DFT results

Task: estimate the DFT-LDA result for Sn3PbSi2 [Imm2].
Answer: volume per atom 28.7 A^3/atom

Task: estimate the MACE-MPA-0+D3(BJ) (machine-learned potential) result for Cs2HfSe3 [Cmcm, no. 63].
Answer: lowest optical phonon frequency at Γ (imaginary shown as negative) 27.71 1/cm

Q: What does GGA-PBEsol give for Mg2PbSe4 [I-42m]?
A: The lowest optical phonon frequency at Γ (imaginary shown as negative) is 60.44 1/cm.

Q: What does GGA-PBEsol give for GaAl2N3 [I4/mmm, no. 139]?
A: The lowest optical phonon frequency at Γ (imaginary shown as negative) is 202.0 1/cm, the lattice thermal conductivity (κ_xx + κ_yy + κ_zz)/3 at 300 K is 26.64 W m-1 K-1, the in-plane (⊥ c) lattice thermal conductivity at 300 K is 29.94 W m-1 K-1 and the orientation-averaged phonon thermal conductivity at 300 K for isotopically pure material is 26.81 W m-1 K-1.